With r²SCAN+U+rVV10, we obtain for WTeCl9 (space group P-1) an electron density of states mass of 5.2 m_e, an effective density of conduction states at 300 K of 3e+20 per cm³, a distance to the next conduction band of its spin of 0.00 eV, a distance to the conduction bottom of the other spin of 0.51 eV, a hole mass of 4.2 m_e and a hole density of states mass of 2.1 m_e.

Calculations on orthorhombic BiCdSr₂Sb (space group Cmc2₁) with r²SCAN+rVV10 yield an electron density of states mass of 0.093 m_e, an effective density of conduction states at 300 K of 7.1e+17 per cm³, a distance to the next conduction band of 0.52 eV, a hole mass of 0.36 m_e, a hole density of states mass of 0.44 m_e and an effective density of valence states at 300 K of 7.3e+18 per cm³.

With r²SCAN+U+rVV10, we obtain for triclinic MnTlNa₂Cl₈ (space group P1̄) an electron density of states mass of 9.2 m_e, an effective density of conduction states at 300 K of 7e+20 per cm³, a distance to the next conduction band of its spin of 1.08 eV, a distance to the conduction bottom of the other spin of 1.02 eV, a hole mass of 4.4 m_e and a hole density of states mass of 4.1 m_e.

Calculations on triclinic C₁₅H₁₃NO₅S (space group P1̄) with r²SCAN+rVV10 yield an electron density of states mass of 6.1 m_e, an effective density of conduction states at 300 K of 3.8e+20 per cm³, a distance to the next conduction band of 0.18 eV, a hole mass of 6.1 m_e, a hole density of states mass of 6.9 m_e and an effective density of valence states at 300 K of 4.6e+20 per cm³.

With r2SCAN meta-GGA, we obtain for tetragonal CuKRb₂F₆ (space group I4/m) an electron density of states mass of 29 m_e, an effective density of conduction states at 300 K of 3.9e+21 per cm³, a distance to the next conduction band of its spin of 0.01 eV, a hole density of states mass of 36 m_e, an effective density of valence states at 300 K of 5.5e+21 per cm³ and a distance to the next valence band of its spin of 0.00 eV.

Calculations on monoclinic Rb₂Mg(SeO₄)₂·6H₂O (space group P2₁/c) with r2SCAN meta-GGA yield an electron density of states mass of 0.62 m_e, an effective density of conduction states at 300 K of 1.2e+19 per cm³, a distance to the next conduction band of 0.54 eV, a hole density of states mass of 32 m_e, an effective density of valence states at 300 K of 4.6e+21 per cm³ and a distance to the next valence band of 0.00 eV.

With r2SCAN meta-GGA, we obtain for K2AcIO6 (space group Fm-3m) an electron density of states mass of 1.1 m_e, an effective density of conduction states at 300 K of 2.9e+19 per cm³, a distance to the next conduction band of 2.97 eV, a hole mass of 3.0 m_e, a hole density of states mass of 12 m_e and an effective density of valence states at 300 K of 1e+21 per cm³.

With r2SCAN meta-GGA, we obtain for monoclinic BeCdSe₂ (space group Cm) an electron density of states mass of 0.18 m_e, an effective density of conduction states at 300 K of 2e+18 per cm³, a distance to the next conduction band of 0.80 eV, a hole mass of 0.51 m_e, a hole density of states mass of 1.0 m_e and an effective density of valence states at 300 K of 2.6e+19 per cm³.

Calculations on rhombohedral CaBaAsCl (space group R3m) with r²SCAN+rVV10 yield an electron density of states mass of 1.2 m_e, an effective density of conduction states at 300 K of 3.1e+19 per cm³, a distance to the next conduction band of 2.06 eV, a hole mass of 2.8 m_e, a hole density of states mass of 4.5 m_e and an effective density of valence states at 300 K of 2.4e+20 per cm³.

With r²SCAN+rVV10, we obtain for orthorhombic TcBr₄ (space group Pbca) an electron density of states mass of 8.5 m_e, an effective density of conduction states at 300 K of 6.3e+20 per cm³, a distance to the next conduction band of its spin of 0.00 eV, a hole mass of 20 m_e, a hole density of states mass of 12 m_e and an effective density of valence states at 300 K of 1.1e+21 per cm³.

Calculations on NaTl2AlBr6 (space group P-3m1) with r²SCAN+rVV10 yield an electron density of states mass of 0.68 m_e, an effective density of conduction states at 300 K of 1.4e+19 per cm³, a distance to the next conduction band of 0.97 eV, a hole mass of 1.9 m_e, a hole density of states mass of 2.1 m_e and an effective density of valence states at 300 K of 7.4e+19 per cm³.

Calculations on orthorhombic La₃SiO₂N₃ (space group Fmm2) with r2SCAN meta-GGA yield an electron density of states mass of 2.0 m_e, an effective density of conduction states at 300 K of 7.1e+19 per cm³, a distance to the next conduction band of 0.60 eV, a hole mass of 1.0 m_e, a hole density of states mass of 1.2 m_e and an effective density of valence states at 300 K of 3.3e+19 per cm³.

Calculations on rhombohedral NpY₃Na₃Te₈ (space group R3̄m) with r²SCAN+rVV10 yield an electron density of states mass of 6.7 m_e, an effective density of conduction states at 300 K of 4.3e+20 per cm³, a distance to the next conduction band of its spin of 0.00 eV, a distance to the conduction bottom of the other spin of 0.91 eV, a hole mass of 0.76 m_e and a hole density of states mass of 1.0 m_e.

Calculations on tetragonal NbMnCaSrO₆ (space group I4̄m2) with r²SCAN+U yield an electron density of states mass of 2.2 m_e, an effective density of conduction states at 300 K of 8.2e+19 per cm³, a distance to the next conduction band of its spin of 0.67 eV, a hole mass of 0.71 m_e, a hole density of states mass of 1.6 m_e and an effective density of valence states at 300 K of 5.2e+19 per cm³.

With r2SCAN meta-GGA, we obtain for monoclinic USr₂Li₃S₆ (space group C2/m) an electron density of states mass of 14 m_e, an effective density of conduction states at 300 K of 1.3e+21 per cm³, a distance to the next conduction band of its spin of 0.00 eV, a hole density of states mass of 24 m_e, an effective density of valence states at 300 K of 2.9e+21 per cm³ and a distance to the next valence band of its spin of 0.53 eV.

Calculations on triclinic C₁₄H₁₄IN₃ (space group P1̄) with r²SCAN+rVV10 yield an electron density of states mass of 4.6 m_e, an effective density of conduction states at 300 K of 2.4e+20 per cm³, a distance to the next conduction band of 0.14 eV, a hole mass of 11 m_e, a hole density of states mass of 15 m_e and an effective density of valence states at 300 K of 1.4e+21 per cm³.

Calculations on monoclinic NH₄ScAs₂O₇ (space group P2₁/c) with r2SCAN meta-GGA yield an electron density of states mass of 0.61 m_e, an effective density of conduction states at 300 K of 1.2e+19 per cm³, a distance to the next conduction band of 0.48 eV, a hole mass of 5.2 m_e, a hole density of states mass of 5.7 m_e and an effective density of valence states at 300 K of 3.4e+20 per cm³.

With r2SCAN meta-GGA, we obtain for Rb2LiPbF6 (space group R-3m) an electron density of states mass of 2.9 m_e, an effective density of conduction states at 300 K of 1.2e+20 per cm³, a distance to the next conduction band of 3.84 eV, a hole mass of 34 m_e, a hole density of states mass of 21 m_e and an effective density of valence states at 300 K of 2.4e+21 per cm³.

Calculations on trigonal Np₂O₂S (space group P3̄m1) with r2SCAN meta-GGA yield an electron density of states mass of 4.6 m_e, an effective density of conduction states at 300 K of 2.5e+20 per cm³, a distance to the next conduction band of its spin of 0.03 eV, a hole mass of 8.1 m_e, a hole density of states mass of 11 m_e and an effective density of valence states at 300 K of 8.9e+20 per cm³.

With r2SCAN meta-GGA, we obtain for monoclinic PuCu₂Rb₂S₄ (space group C2/m) an electron density of states mass of 11 m_e, an effective density of conduction states at 300 K of 9.1e+20 per cm³, a distance to the next conduction band of its spin of 0.06 eV, a hole mass of 2.4 m_e, a hole density of states mass of 6.0 m_e and an effective density of valence states at 300 K of 3.6e+20 per cm³.

With r2SCAN meta-GGA, we obtain for orthorhombic Ca₄N₂S (space group Cmcm) an electron density of states mass of 0.49 m_e, an effective density of conduction states at 300 K of 8.7e+18 per cm³, a distance to the next conduction band of 0.28 eV, a hole mass of 1.4 m_e, a hole density of states mass of 2.2 m_e and an effective density of valence states at 300 K of 8.1e+19 per cm³.

With r²SCAN+rVV10, we obtain for NaGaTe2 (space group I4/mcm) an electron density of states mass of 0.22 m_e, an effective density of conduction states at 300 K of 2.7e+18 per cm³, a distance to the next conduction band of 2.78 eV, a hole mass of 0.53 m_e, a hole density of states mass of 1.5 m_e and an effective density of valence states at 300 K of 4.5e+19 per cm³.

Calculations on Co3O4 (space group Fd-3m) with r²SCAN+U yield an electron density of states mass of 3.2 m_e, an effective density of conduction states at 300 K of 1.4e+20 per cm³, a distance to the next conduction band of its spin of 0.00 eV, a hole mass of 5.0 m_e, a hole density of states mass of 11 m_e and an effective density of valence states at 300 K of 9e+20 per cm³.

With r²SCAN+rVV10, we obtain for Ca5As8 (space group C2/m) an electron density of states mass of 0.99 m_e, an effective density of conduction states at 300 K of 2.5e+19 per cm³, a distance to the next conduction band of 0.17 eV, a hole mass of 0.45 m_e, a hole density of states mass of 0.55 m_e and an effective density of valence states at 300 K of 1e+19 per cm³.

Calculations on orthorhombic PaLiKSe₃ (space group Cmcm) with r²SCAN+rVV10 yield an electron density of states mass of 9.5 m_e, an effective density of conduction states at 300 K of 7.3e+20 per cm³, a distance to the next conduction band of its spin of 0.00 eV, a hole density of states mass of 27 m_e, an effective density of valence states at 300 K of 3.6e+21 per cm³ and a distance to the next valence band of its spin of 0.00 eV.

With r²SCAN+rVV10, we obtain for monoclinic OsCuTlCl₆ (space group C2) an electron density of states mass of 4.7 m_e, an effective density of conduction states at 300 K of 2.6e+20 per cm³, a distance to the next conduction band of its spin of 0.11 eV, a distance to the conduction bottom of the other spin of 1.74 eV, a hole mass of 3.3 m_e and a hole density of states mass of 3.7 m_e.

With r2SCAN meta-GGA, we obtain for monoclinic Na₃Sb₃O₁₄As₂ (space group P2₁/c) an electron density of states mass of 0.36 m_e, an effective density of conduction states at 300 K of 5.3e+18 per cm³, a distance to the next conduction band of 1.50 eV, a hole mass of 3.1 m_e, a hole density of states mass of 8.6 m_e and an effective density of valence states at 300 K of 6.3e+20 per cm³.

Calculations on Cs2Co(CO3)2 (space group C2/m) with r²SCAN+U+rVV10 yield an electron density of states mass of 19 m_e, an effective density of conduction states at 300 K of 2.1e+21 per cm³, a distance to the next conduction band of its spin of 0.77 eV, a hole mass of 5.3 m_e, a hole density of states mass of 6.7 m_e and an effective density of valence states at 300 K of 4.3e+20 per cm³.

With r²SCAN+U, we obtain for orthorhombic FeYBaO₄ (space group Pnma) an electron density of states mass of 6.0 m_e, an effective density of conduction states at 300 K of 3.6e+20 per cm³, a distance to the next conduction band of its spin of 0.00 eV, a distance to the conduction bottom of the other spin of 0.06 eV, a hole mass of 2.1 m_e and a hole density of states mass of 3.5 m_e.

With r²SCAN+U, we obtain for monoclinic Mn₃O₄ (space group C2/m) an electron density of states mass of 1.3 m_e, an effective density of conduction states at 300 K of 3.6e+19 per cm³, a distance to the next conduction band of its spin of 0.43 eV, a distance to the conduction bottom of the other spin of 0.05 eV, a hole mass of 3.1 m_e and a hole density of states mass of 2.2 m_e.

With r²SCAN+rVV10, we obtain for triclinic RuGd₆Cl₁₀ (space group P1̄) an electron density of states mass of 8.9 m_e, an effective density of conduction states at 300 K of 6.6e+20 per cm³, a distance to the next conduction band of its spin of 0.00 eV, a hole mass of 14 m_e, a hole density of states mass of 9.5 m_e and an effective density of valence states at 300 K of 7.3e+20 per cm³.

Calculations on monoclinic C₁₃H₉BF₂N₂O (space group Cc) with r²SCAN+rVV10 yield an electron density of states mass of 5.7 m_e, an effective density of conduction states at 300 K of 3.4e+20 per cm³, a distance to the next conduction band of 0.09 eV, a hole mass of 7.2 m_e, a hole density of states mass of 7.2 m_e and an effective density of valence states at 300 K of 4.8e+20 per cm³.